Computed values

- cubic BN (F-43m) with Se on 6.25% of the N sites (5.3×10²¹ cm⁻³), periodic array of neutral dopants, at the undoped r2SCAN lattice, no spin-orbit coupling: r2SCAN (remark: the same calculation in HSE06 missed its lab check) calculated energy gap change of the dopant-free host with an equal number of excess electrons in a homogeneous neutralizing background -0.047 eV, optical effective mass of the undoped host with the same number of electrons added in a jellium background 0.478 m₀, unscreened ωp of the jellium-compensated pristine host at equal electron concentration 3.91 eV
- InGaZnO₄:Sb (R3m, 11.1% substitution on the Zn site, [Sb] = 1.4×10²¹ cm⁻³), crystal with Ga and Zn in separate layers, periodic array of neutral dopants, at the undoped r2SCAN lattice, site symmetry m, no spin-orbit coupling: LAK on r2SCAN geometries (remark: the same calculation in HSE06 missed its lab check; another form is close in energy, and other methods may prefer it) calculated energy gap change of the dopant-free host with an equal number of excess electrons in a homogeneous neutralizing background 0.017 eV, optical gap widening in a charged cell of the undoped host with as many extra electrons and a uniform positive background 1.343 eV, optical effective mass of the undoped host with the same number of electrons added in a jellium background 0.465 m₀, unscreened ωp of the jellium-compensated pristine host at equal electron concentration 2.01 eV
- heavily tin-doped InAlP₂ (P-4m2) with 12.5% indium-site substitution (1.4×10²¹ cm⁻³), ordered alloy, periodic array of neutral dopants, at the undoped r2SCAN lattice, no spin-orbit coupling: r2SCAN (remark: the same calculation in HSE06 missed its lab check) calculated energy gap change of the dopant-free host with an equal number of excess electrons in a homogeneous neutralizing background -0.021 eV
- Ga-doped ZnSe (F-43m, 3.4×10²⁰ cm⁻³, 1.56% of Zn sites substituted), periodic array of neutral dopants, at the undoped r2SCAN lattice, no spin-orbit coupling: r2SCAN (remark: the same calculation in HSE06 missed its lab check) calculated energy gap change of the dopant-free host with an equal number of excess electrons in a homogeneous neutralizing background -0.008 eV, optical gap widening in a charged cell of the undoped host with as many extra electrons and a uniform positive background 0.947 eV, optical effective mass of the undoped host with the same number of electrons added in a jellium background 0.300 m₀, unscreened ωp of the jellium-compensated pristine host at equal electron concentration 1.26 eV
- Sn-doped BP (F-43m, 6.7×10²⁰ cm⁻³, 1.56% of B sites substituted), periodic array of neutral dopants, at the undoped r2SCAN lattice, no spin-orbit coupling: TASK on r2SCAN geometries (remark: the same calculation in HSE06 missed its lab check) calculated energy gap change of the dopant-free host with an equal number of excess electrons in a homogeneous neutralizing background -0.010 eV, optical effective mass of the undoped host with the same number of electrons added in a jellium background 0.352 m₀, unscreened ωp of the jellium-compensated pristine host at equal electron concentration 1.62 eV
- rutile GeO₂ (P42/mnm) with a 2.08% Cl fraction on the O sublattice (1.5×10²¹ cm⁻³), periodic array of neutral dopants, at the undoped r2SCAN lattice, no spin-orbit coupling: r2SCAN (remark: the same calculation in HSE06 missed its lab check) calculated energy gap change of the dopant-free host with an equal number of excess electrons in a homogeneous neutralizing background 0.002 eV, optical gap widening in a charged cell of the undoped host with as many extra electrons and a uniform positive background 1.526 eV, optical effective mass of the undoped host with the same number of electrons added in a jellium background 0.491 m₀, unscreened ωp of the jellium-compensated pristine host at equal electron concentration 2.05 eV
- Br-doped ZnTe (F-43m, 2.8×10²⁰ cm⁻³, 1.56% of Te sites substituted), periodic array of neutral dopants, at the undoped r2SCAN+rVV10 lattice, no spin-orbit coupling: r2SCAN (remark: the same calculation in HSE06 missed its lab check) calculated energy gap change of the dopant-free host with an equal number of excess electrons in a homogeneous neutralizing background -0.004 eV
- Cl-doped ZnTe (F-43m, 2.8×10²⁰ cm⁻³, 1.56% of Te sites substituted), periodic array of neutral dopants, at the undoped r2SCAN+rVV10 lattice, no spin-orbit coupling: LAK on r2SCAN geometries (remark: the same calculation in HSE06 missed its lab check) calculated energy gap change of the dopant-free host with an equal number of excess electrons in a homogeneous neutralizing background -0.003 eV
- Cl-doped ZnSe (F-43m, 3.4×10²⁰ cm⁻³, 1.56% of Se sites substituted), periodic array of neutral dopants, at the undoped r2SCAN lattice, no spin-orbit coupling: TASK on r2SCAN geometries (remark: the same calculation in HSE06 missed its lab check) calculated energy gap change of the dopant-free host with an equal number of excess electrons in a homogeneous neutralizing background -0.018 eV, optical gap widening in a charged cell of the undoped host with as many extra electrons and a uniform positive background 0.831 eV, optical effective mass of the undoped host with the same number of electrons added in a jellium background 0.320 m₀, unscreened ωp of the jellium-compensated pristine host at equal electron concentration 1.22 eV
- bulk BAs (F-43m) in which Si substitutes for 3.12% of the As (N_Si = 1.1×10²¹ cm⁻³), periodic array of neutral dopants, at the undoped r2SCAN lattice, no spin-orbit coupling: r2SCAN (remark: the same calculation in HSE06 missed its lab check) calculated change in Eg on adding as many holes to the undoped host in jellium 0.019 eV, Drude effective mass of the pure host with as many valence-band holes on a homogeneous negative background 0.348 m₀, ħω_p (unscreened, undoped host with jellium background, equal hole density) 2.13 eV
- P4̅m2 InAlP₂ with S at 6.8×10²⁰ cm⁻³ on 3.12% of P sites, ordered alloy, periodic array of neutral dopants, at the undoped r2SCAN lattice, no spin-orbit coupling: LAK on r2SCAN geometries (remark: the same calculation in HSE06 missed its lab check) calculated energy gap change of the dopant-free host with an equal number of excess electrons in a homogeneous neutralizing background 0.001 eV
- I-doped ZnTe (F-43m, 2.8×10²⁰ cm⁻³, 1.56% of Te sites substituted), periodic array of neutral dopants, at the undoped r2SCAN+rVV10 lattice, no spin-orbit coupling: TASK on r2SCAN geometries (remark: the same calculation in HSE06 missed its lab check) calculated energy gap change of the dopant-free host with an equal number of excess electrons in a homogeneous neutralizing background -0.006 eV
- AlSb (F-43m) with Zn on 1.56% of the Al sites (2.7×10²⁰ cm⁻³), periodic array of neutral dopants, at the undoped r2SCAN+rVV10 lattice, no spin-orbit coupling: LAK on r2SCAN geometries (remark: the same calculation in HSE06 missed its lab check) calculated change in Eg on adding as many holes to the undoped host in jellium 0.007 eV, Drude effective mass of the pure host with as many valence-band holes on a homogeneous negative background 0.406 m₀, ħω_p (unscreened, undoped host with jellium background, equal hole density) 0.954 eV
- bulk GaSb (F-43m) in which Te substitutes for 6.25% of the Sb (N_Te = 1.1×10²¹ cm⁻³), periodic array of neutral dopants, at the undoped r2SCAN+rVV10 lattice, no spin-orbit coupling: LAK on r2SCAN geometries (remark: the same calculation in HSE06 missed its lab check) calculated energy gap change of the dopant-free host with an equal number of excess electrons in a homogeneous neutralizing background -0.008 eV
- I-doped CdTe (F-43m, 9.0×10²⁰ cm⁻³, 6.25% of Te sites substituted), periodic array of neutral dopants, at the undoped r2SCAN+rVV10 lattice, no spin-orbit coupling: HSE06 on r2SCAN geometries (remark: this method missed its lab check) calculated energy gap change of the dopant-free host with an equal number of excess electrons in a homogeneous neutralizing background -0.076 eV
- α-Ga₂O₃ (R-3c) containing 2.6×10²¹ cm⁻³ substitutional Hf on Ga sites (6.25% site fraction), periodic array of neutral dopants, at the undoped r2SCAN lattice, no spin-orbit coupling: r2SCAN (remark: the same calculation in HSE06 missed its lab check) calculated energy gap change of the dopant-free host with an equal number of excess electrons in a homogeneous neutralizing background -0.038 eV, optical effective mass of the undoped host with the same number of electrons added in a jellium background 0.536 m₀, unscreened ωp of the jellium-compensated pristine host at equal electron concentration 2.58 eV
- heavily silicon-doped GaAlAs₂ (P-4m2) with 6.25% arsenic-site substitution (1.4×10²¹ cm⁻³), ordered alloy, periodic array of neutral dopants, at the undoped r2SCAN lattice, no spin-orbit coupling: HSE06 on r2SCAN geometries (remark: this method missed its lab check) calculated change in Eg on adding as many holes to the undoped host in jellium -0.009 eV, absorption-edge upshift ΔE (undoped host + jellium, same hole concentration p) 0.376 eV, Drude effective mass of the pure host with as many valence-band holes on a homogeneous negative background 0.494 m₀, ħω_p (unscreened, undoped host with jellium background, equal hole density) 1.95 eV
- GaAlAs2 (P-4m2) with Mg on 12.5% of the Al sites (1.4×10²¹ cm⁻³), ordered alloy, periodic array of neutral dopants, at the undoped r2SCAN lattice, no spin-orbit coupling: r2SCAN (remark: the same calculation in HSE06 missed its lab check) calculated change in Eg on adding as many holes to the undoped host in jellium 0.026 eV, absorption-edge upshift ΔE (undoped host + jellium, same hole concentration p) 0.409 eV, Drude effective mass of the pure host with as many valence-band holes on a homogeneous negative background 0.514 m₀, ħω_p (unscreened, undoped host with jellium background, equal hole density) 1.92 eV
- GaN (P63mc) with Hf on 6.25% of the Ga sites (2.7×10²¹ cm⁻³), periodic array of neutral dopants, at the undoped r2SCAN lattice, no spin-orbit coupling: r2SCAN (remark: the same calculation in HSE06 missed its lab check) calculated energy gap change of the dopant-free host with an equal number of excess electrons in a homogeneous neutralizing background -0.053 eV, optical gap widening in a charged cell of the undoped host with as many extra electrons and a uniform positive background 2.169 eV, optical effective mass of the undoped host with the same number of electrons added in a jellium background 0.637 m₀, unscreened ωp of the jellium-compensated pristine host at equal electron concentration 2.44 eV
- P3̅m1 HfS₂ with Br at 1.7×10²¹ cm⁻³ on 5.56% of S sites, bulk layered crystal, periodic array of neutral dopants, at the undoped r2SCAN+rVV10 lattice, no spin-orbit coupling: TASK on r2SCAN+rVV10 geometries (remark: the same calculation in HSE06 missed its lab check) calculated energy gap change of the dopant-free host with an equal number of excess electrons in a homogeneous neutralizing background 0.007 eV, optical effective mass of the undoped host with the same number of electrons added in a jellium background 0.726 m₀, unscreened ωp of the jellium-compensated pristine host at equal electron concentration 1.77 eV
- Zn₂SnO₄ (P₄₁₂₂) with 6.25% of the Zn sites occupied by Ce (1.5×10²¹ cm⁻³), periodic array of neutral dopants, site beside 4 O, at the undoped r2SCAN lattice, site symmetry 2, no spin-orbit coupling: HSE06 on r2SCAN geometries (remark: this method missed its lab check) calculated energy gap change of the dopant-free host with an equal number of excess electrons in a homogeneous neutralizing background -0.165 eV, optical gap widening in a charged cell of the undoped host with as many extra electrons and a uniform positive background 1.274 eV, optical effective mass of the undoped host with the same number of electrons added in a jellium background 0.440 m₀, unscreened ωp of the jellium-compensated pristine host at equal electron concentration 2.20 eV
- R3m InGaZnO₄ with Si substituted for 4% of the Ga atoms (4.9×10²⁰ cm⁻³), crystal with Ga and Zn in separate layers, periodic array of neutral dopants, at the undoped r2SCAN lattice, no spin-orbit coupling: LAK on r2SCAN geometries (remark: the same calculation in HSE06 missed its lab check) calculated energy gap change of the dopant-free host with an equal number of excess electrons in a homogeneous neutralizing background 0.006 eV, optical gap widening in a charged cell of the undoped host with as many extra electrons and a uniform positive background 0.773 eV, optical effective mass of the undoped host with the same number of electrons added in a jellium background 0.359 m₀, unscreened ωp of the jellium-compensated pristine host at equal electron concentration 1.37 eV
- InN (P63mc) with Se on 2.78% of the N sites (8.9×10²⁰ cm⁻³), periodic array of neutral dopants, at the undoped r2SCAN lattice, no spin-orbit coupling: LAK on r2SCAN geometries (remark: the same calculation in HSE06 missed its lab check) calculated energy gap change of the dopant-free host with an equal number of excess electrons in a homogeneous neutralizing background -0.018 eV, optical gap widening in a charged cell of the undoped host with as many extra electrons and a uniform positive background 1.662 eV, optical effective mass of the undoped host with the same number of electrons added in a jellium background 0.413 m₀, unscreened ωp of the jellium-compensated pristine host at equal electron concentration 1.72 eV
- bulk ZnTe (F-43m) in which Br substitutes for 6.25% of the Te (N_Br = 1.1×10²¹ cm⁻³), periodic array of neutral dopants, at the undoped r2SCAN+rVV10 lattice, no spin-orbit coupling: LAK on r2SCAN geometries (remark: the same calculation in HSE06 missed its lab check) calculated energy gap change of the dopant-free host with an equal number of excess electrons in a homogeneous neutralizing background -0.010 eV